Simulation summary

IGZO in R3m, #160, zinc-site vanadium, ordered configuration, +1 charge state, 2 unpaired spins, carrier scattering excluded, defect density 1e20 cm⁻³
functional: HSE06 (partly with r2SCAN force constants) + T-matrix and Boltzmann transport
remark: the same calculation in r2SCAN missed its lab check on dopants that give free carriers; the defect's scattering is probably a little low; leaves out scattering by the defect's spin or reorientation; the real, disordered material conducts heat much less well
mode-averaged phonon-defect scattering rate at 0.5 THz with only the interatomic force constants (IFCs) perturbed: 0.0012 ns⁻¹
mode-averaged phonon-defect scattering rate at 1 THz with only the interatomic force constants (IFCs) perturbed: 0.030 ns⁻¹
mode-averaged phonon-defect scattering rate at 1.5 THz with only the interatomic force constants (IFCs) perturbed: 0.28 ns⁻¹
mode-averaged phonon-defect scattering rate at 2 THz with only the interatomic force constants (IFCs) perturbed: 1.1 ns⁻¹
mode-averaged phonon-defect scattering rate at 3 THz with only the interatomic force constants (IFCs) perturbed: 20 ns⁻¹
mode-averaged phonon-defect scattering rate at 4 THz with only the interatomic force constants (IFCs) perturbed: 13 ns⁻¹